DFT results

We ran PET-OMat-S+D3(BJ) (machine-learned potential) on InGaSSe₂ (#160) and found that its mean atomic volume is 24 Å³/atom.

When Co₈Sn (#139) is calculated with MACE-MPA-0 (machine-learned potential), the mean atomic volume is 12 Å³/atom.

We ran LDA on CsRbCa₂Bi₂ (#99) and found that its mean atomic volume is 41 Å³/atom.

When Sr₂CdO₃ (#71) is calculated with mBEEF, the mean atomic volume is 17 Å³/atom.

We ran PBEsol on BaPtAuBiSb (#11) and found that its mean atomic volume is 26 Å³/atom.

We ran HSE06 on chalcopyrite AgTlS₂ and found that its mean atomic volume is 26 Å³/atom.

We ran EAM (force field) on Pd₄Au₃Al (#139) (remark: doubtful: it relaxed to a cell whose proportions differ from the given one's by over 8%) and found that its mean atomic volume is 16 Å³/atom.

We ran HSE06 on LiNbO3-type zinc metastannate (#161) and found that its mean atomic volume is 11 Å³/atom.

We ran LDA on Ga₃PAsSb (#36) and found that its mean atomic volume is 23 Å³/atom.

When Ba₂AuO₂Cl (#166) is calculated with TM, the mean atomic volume is 26 Å³/atom.

We ran r2SCAN on Zn₄HgSeTe₄ (#1) and found that its mean atomic volume is 29 Å³/atom.

When HgMnF6 (C2/m) is calculated with rev-vdW-DF2, the mean atomic volume is 13 Å³/atom.